Relaxed structures from a DFT study of Tc on Ti's site in TiO2 (P42/mnm)

They can include metastable forms, forms that only their symmetry keeps from distorting, and reference structures, such as a clean host or a free molecule. Many lattices were held, and may come from another functional. Learned potentials proposed many of the starting structures, and made any amorphous part.

A supercell with the defect (96 O, 1 Tc and 47 Ti atoms, charge +2, net moment 1 μB), relaxed in HSE06:
144
Lattice="0 9.1924 8.8595 9.1924 0 -8.8595 0 9.1924 -8.8595" pbc="T T T"
O 7.804 7.804 -14.773
Ti 6.877 6.896 -13.253
O 5.494 8.295 -13.283
O 8.305 10.087 -13.296
Ti 9.188 4.541 -11.827
O 7.791 7.788 -11.811
Ti 4.658 9.196 -11.796
Ti 9.16 9.162 -11.756
O 5.998 10.598 -11.814
O 7.785 12.382 -11.816
O 8.293 5.484 -10.335
Ti 6.911 6.819 -10.334
O 5.48 8.301 -10.336
O 3.694 10.1 -10.327
O 8.296 10.08 -10.337
Ti 6.87 11.499 -10.334
O 5.495 12.904 -10.339
O 8.301 14.686 -10.335
O 7.787 3.188 -8.86
O 5.993 5.991 -8.859
O 3.189 7.787 -8.858
O 7.786 7.785 -8.86
Ti 9.145 9.144 -8.86
Ti 4.56 9.182 -8.871
Tc 0.118 9.308 -8.86
O 6 10.601 -8.859
O 7.784 12.383 -8.858
Ti 9.15 13.781 -8.874
Ti 9.173 4.549 -8.843
O 8.301 0.867 -7.44
Ti 6.844 2.332 -7.388
O 5.486 3.702 -7.385
O 3.702 5.483 -7.386
O 8.301 5.48 -7.383
Ti 2.321 6.826 -7.384
Ti 6.823 6.902 -7.382
O 0.864 8.3 -7.442
O 5.485 8.293 -7.383
O 3.691 10.101 -7.389
O 8.294 10.078 -7.382
Ti 6.859 11.484 -7.383
O 5.492 12.904 -7.38
O 8.296 14.69 -7.383
Ti 6.96 16.144 -7.374
Ti 2.434 11.619 -7.284
Ti 9.161 9.159 -5.964
O 6.004 1.402 -5.911
O 3.19 3.189 -5.904
O 7.795 3.173 -5.918
Ti 4.542 4.539 -5.875
O 1.402 6.003 -5.911
O 6.004 6.007 -5.904
O 3.172 7.796 -5.92
O 7.789 7.791 -5.908
Ti 4.568 9.198 -5.888
O 1.408 10.603 -5.928
O 5.997 10.599 -5.904
O 3.21 12.404 -5.875
O 7.785 12.382 -5.904
Ti 9.163 13.779 -5.892
Ti 4.674 13.866 -5.908
O 6.012 15.204 -5.907
Ti 0.012 9.206 -5.819
Ti 6.901 6.876 -4.462
Ti 6.937 2.351 -4.434
O 5.5 3.715 -4.435
O 3.711 5.496 -4.435
O 8.296 5.494 -4.436
Ti 2.297 6.888 -4.435
O 0.892 8.301 -4.438
O 5.485 8.297 -4.434
O 3.695 10.08 -4.429
O 8.301 10.085 -4.422
Ti 2.208 11.467 -4.39
Ti 6.885 11.491 -4.426
O 0.895 12.885 -4.425
O 5.497 12.903 -4.425
O 3.715 14.692 -4.424
O 8.296 14.677 -4.426
Ti 2.349 16.13 -4.421
O 3.212 3.21 -2.985
Ti 4.671 4.676 -2.951
O 1.406 5.997 -2.957
O 6.011 6.013 -2.952
O 3.189 7.785 -2.957
Ti 4.563 9.155 -2.965
O 3.189 12.383 -2.956
Ti 4.54 13.733 -2.983
O 6.008 15.195 -2.955
O 7.803 7.804 -2.947
O 1.396 10.587 -2.947
O 6.003 10.595 -2.949
O 7.797 12.364 -2.941
Ti 0.035 13.806 -2.934
O 1.402 15.196 -2.947
O 3.173 16.988 -2.941
Ti 2.432 2.431 -1.575
O 0.908 3.689 -1.471
O 3.709 5.491 -1.48
Ti 2.27 6.837 -1.476
Ti 6.929 6.981 -1.483
O 0.885 8.293 -1.478
O 5.497 8.296 -1.477
O 3.692 10.085 -1.478
Ti 6.81 11.489 -1.473
O 0.889 12.892 -1.479
O 5.482 12.892 -1.474
O 3.703 14.677 -1.474
Ti 2.33 16.029 -1.468
O 8.299 10.056 -1.419
Ti 2.304 11.453 -1.448
O 0.866 17.493 -1.418
O 1.344 1.346 0
O 3.181 3.181 0
Ti 4.681 4.679 0
O 1.408 6 0
O 6.01 6.011 -0.001
O 3.189 7.784 0
O 7.807 7.81 0
Ti 4.554 9.159 0.018
O 1.404 10.598 0
O 5.988 10.603 0
O 3.191 12.385 0
Ti 4.588 13.776 0
O 1.411 15.181 0.001
O 0.907 3.694 1.469
O 3.712 5.495 1.48
Ti 2.312 6.874 1.478
O 0.887 8.296 1.478
O 5.495 8.3 1.475
O 3.701 10.08 1.479
Ti 2.242 11.516 1.451
O 0.893 12.886 1.479
Ti 0.013 4.658 2.941
Ti 4.617 9.234 2.939
O 1.395 10.588 2.947
O 1.406 5.998 2.955
O 3.189 7.784 2.957
O 0.895 8.305 4.437
O 3.693 10.087 4.425
Ti 2.275 11.398 4.39
O 0.887 12.887 4.428
Ti 0.013 9.207 5.818
O 1.411 10.6 5.928
